Calculated properties

formula	space group	system	method	remark	surface energy per unit area [J m-2]	lab value
titanium monosilicide(010) surface	Cmmm	film thickness 18.8 Å	WC	doubtful: it includes the strain energy of another functional's geometry	1.39	-
rhombohedral bismuth(112̄0) surface	R3̄m	film thickness 9.1 Å	PBEsol	-	0.42	Bi (phase not stated): mean surface energy 0.501 J/m² (509 to 518 K)